First-principles data

Q: What does r²SCAN with HSE06 band edges give for Al on Si's site in HfSnSi2O7 in C2 (in the growth that favours it most)?
A: The formation energy with Fermi level in mid gap is -0.46 eV.

Q: What does r²SCAN give for $\mathrm{V_{Sb}}^{×}$ in MnRuRhSb in F$\bar{4}$3m, cubic (under antimony-rich conditions)?
A: The unrelaxed formation energy is 2.90 eV and the change of net moment is -4.6 μB.

Task: estimate the DD-RSH-CAM result for $\mathrm{C_{i}}$ in ferroelectric orthorhombic hafnia (remark: further charges may be stable).
Answer: transition level above valence band (0/-2) 4.48 eV and transition level below conduction band (0/-2) 2.70 eV

Q: What does r²SCAN give for BaGa(BO$_{3}$)F$_{2}$(10$\bar{1}$0) surface in P6$_{3}$/m, hexagonal (terminated by a half layer of Ba, with O beneath)?
A: The surface energy is 0.9 J/m².

Task: estimate the r²SCAN result for a randomly substituted solid solution of La$_{2}$Cu$_{0.5}$Pd$_{0.5}$O$_{4}$ in I4/mmm, tetragonal.
Answer: volume 15 Å³ per atom

Task: estimate the r²SCAN with HSE06 band edges result for La on Zn's site in BaLa2ZnO5 in I4/mcm (remark: further charges may be stable).
Answer: unpaired electrons (charge +1) 0.00 and unpaired electrons (charge 0) 1

Task: estimate the r²SCAN result for a dilute Y solute in L12 FeNi3 in Pm-3m (remark: it replaces Fe).
Answer: heat of solution at saturation 1.86 eV and change of volume 12.5 Å³ per solute atom

Task: estimate the HSE result for Cd$_{4}$Te$_{3}$Se(0 1 0) surface in Pmm2, orthorhombic (CdSe-terminated, with CdTe beneath, from the bulk band edges).
Answer: electron affinity 4.4 eV

Q: What does r²SCAN with HSE06 band edges give for $\mathrm{N_{O}}$ in Mg$_{6}$GeO$_{8}$ in Fm$\bar{3}$m, cubic (24e position (0.23, 0, 0), grown under conditions most conducive to this defect)?
A: The formation energy with Fermi level at valence band top (charge +3) is 1.84 eV, the formation energy with Fermi level at valence band top (charge +2) is 1.70 eV, the formation energy with Fermi level at valence band top (charge +1) is 2.23 eV, the formation energy with Fermi level at valence band top (charge 0) is 3.68 eV and the formation energy with Fermi level at valence band top (charge -1) is 6.39 eV.

Task: estimate the HSE result for a vacancy of Zr next to interstitial H in HfZrO4 in Pc (an ordered alloy) (remark: the host may rearrange around v_Zr–H_i(0)).
Answer: transition level above valence band (0/-1) 1.59 eV and transition level below conduction band (0/-1) 4.00 eV

Q: What does HSE give for $\mathrm{C_{Al}}$ in Al$_{2}$CS in P$\bar{4}$m2, tetragonal?
A: The transition level above valence band (+1/0) is 1.15 eV and the transition level below conduction band (+1/0) is 0.04 eV.

Q: What does r²SCAN+rVV10 give for NbRhS4 in Pmn21?
A: The calculated least direct gap is 0.43 eV.

Q: What does r²SCAN with HSE06 band edges give for Co on Mg's site in MgIn2S4 in Fd-3m?
A: The zero phonon line (electron capture at charge +1) is 2.12 eV, the relaxation energy (electron capture at charge +1) is 0.35 eV, the mean phonon energy (electron capture at charge +1) is 35 meV, the lower bound on the Huang Rhys factor (electron capture at charge +1) is 10.1, the classical barrier to nonradiative capture (electron capture at charge +1) is 2.23 eV and the emission peak if radiative (electron capture at charge +1) is 1.77 eV.

Q: What does HSE give for a $\mathrm{V_{O}}$-$\mathrm{V_{O}}$ pair in MgO (magnesia) in Fm$\bar{3}$m, cubic (remark: shallow levels aren't counted)?
A: The highest stable charge is 4 e and the lowest stable charge is 0 e.

Q: What does r²SCAN give for orthorhombic barium disilicide(0 1 0) surface (Si-terminated, with Ba$_{2}$Si$_{2}$ beneath, from the bulk band edges)?
A: The ionization energy is 4.0 eV.

Task: estimate the r²SCAN result for the dilute limit of Ga doping in TaW in Pm$\bar{3}$m, cubic (remark: it replaces W).
Answer: heat of solution at saturation 0.53 eV and change of volume -0.1 Å³ per solute atom